Formula  Space group  System  Functional  Result
Li2SrP2  I4/mmm, tetragonal  -  HSEsol  calculated band-gap energy 0.5 eV
Ca4Hf4O11  Pm, monoclinic  -  r²SCAN  magnetic moment per atom 0.0 Bohr magnetons per atom
Li3CuV4O12  C2  -  r²SCAN  volume 12 Å3/atom
Mn2As (dimanganese arsenide)  P4/nmm, tetragonal  -  r²SCAN  bulk modulus K 75 GPa
HfZr2C3  P-3m1  compare: mixture  RPBE against the same mixture relaxed again  energy above the competing-phase mixture (RPBE) 2 meV atom⁻¹
CdAl4Sb4S  I-4, tetragonal  -  r2SCAN+rVV10  calculated band-gap energy 1.4 eV
ScSbTe  Pnma, orthorhombic  -  HSE  calculated smallest valence-to-conduction band separation at the same k-point 0.75 eV; calculated band gap with SOC 0.20 eV
MgHgZn2S4  I-42m  -  G0W0 from HSE06  minimum direct energy gap Eg from HSE06-based G₀W₀ 3.30 eV; Eg^dir − Eg (HSE06+G0W0) 0.00 eV
MgGa2GeN4  Pmn21, orthorhombic  -  r²SCAN  crystallographic density Dx 5.26 g/cc; signed distance to the hull of all other phases (positive above) 4 meV atom⁻¹; atomisation energy per atom 4.49 eV/atom
CsMgI3 (cesium magnesium iodide)  P63/mmc, hexagonal  -  r2SCAN+rVV10  crystallographic density Dx 4.46 g/cc; signed distance to the hull of all other phases (positive above) -17 meV atom⁻¹; atomisation energy per atom 2.87 eV/atom
Hg3BeSe4  I-42m, tetragonal  -  r2SCAN+rVV10  magnetic moment per atom 0.0 Bohr magnetons per atom
ScGa(BO3)2  R-3  -  r²SCAN  rigidity modulus 100 GPa; Young's modulus (Y) 257 GPa